Computed values

Within r2SCAN+rVV10, a loss peak (mostly the antisymmetric C-H stretch of CH3 bonded to N; the higher in wavenumber of 2 such) in the infrared difference spectrum (after less before, reacting groups only, field normal to the surface, 20 cm-1 line width) of the step N-Hf(NH2)(NMe2)2* + NH3 → N-Hf(NH2)2(NMe2)* + HNMe2 (earlier: Hf(NMe2)4 binds at N-H and loses NMe2 as HNMe2, then NH3 replaces the grafted group's NMe2 with NH2, releasing HNMe2) on β-Si3N4(0001) with 6.0 NH2/nm² and 6.0 NH/nm² (computational cell 1.5 nm² in area) (remark: not checked against measurements; the product may have lower forms) is found to have an infrared intensity lost (per cell, as that of one line of the same height) of 3.9 km/mol.
Within r2SCAN+rVV10, a loss peak (mostly the antisymmetric deformation of CH3 bonded to Si) in the infrared difference spectrum (after less before, reacting groups only, field normal to the surface, 20 cm-1 line width) of the step O-SiMe3* + WF6 → O-WF5* + SiMe3F (earlier: SiMe3(NMe2) binds at O-H and loses NMe2 as HNMe2) on α-cristobalite SiO2(101) with a single-silanol density of 4.9 nm⁻² (computational cell 1.6 nm² in area) (remark: not checked against measurements; the product may have lower forms) is found to have an infrared intensity lost (per cell, as that of one line of the same height) of 7.5 km/mol.
A loss peak (mostly the symmetric C-H stretch of CH3 bonded to Al) in the infrared difference spectrum (after less before, reacting groups only, field normal to the surface, 20 cm-1 line width) of the step O-AlMe(OiPr)* + H2O → O-Al(OH)(OiPr)* + CH4 (earlier: AlMe2(OiPr) monomer binds at O-H and loses Me as CH4) on amorphous InGaZnO4 with 6.9 OH per nm² (1.2 nm² cell) was studied in r2SCAN+rVV10 (remark: not checked against measurements; one small patch, and a learned potential made the glass; the product may have lower forms), where its infrared intensity lost (per cell, as that of one line of the same height) equals 17 km/mol.
A loss peak (mostly the O-H stretch of hydrogen-bonded OH bonded to two Hf) in the infrared difference spectrum (after less before, reacting groups only, field normal to the surface, 20 cm-1 line width) of the step N-H* + HfCl4 → N-HfCl3* + HCl on aminated m-HfO2(001) carrying 3.8 μ2-NH2 and 3.8 μ2-OH per nm² (computational cell 1.1 nm² in area) was studied in r2SCAN+rVV10 (remark: not checked against measurements; the product may have lower forms), where its infrared intensity lost (per cell, as that of one line of the same height) equals 4.7 km/mol.